## orthorhombic GeMoTi (Pnma, no. 62)
r2SCAN results
compression modulus: 185 GPa

## orthorhombic Fe3MnO5 (Cmcm, no. 63)
r²SCAN+U+rVV10 results
compression modulus: 189 GPa

## tetragonal Ir2PrZn9 (I4_1/amd, no. 141)
r2SCAN results
atomic volume: 15.8 Å3/atom

## cubic Al2NNb3 (P4_132, no. 213)
r2SCAN results
atomic volume: 14.5 Å3/atom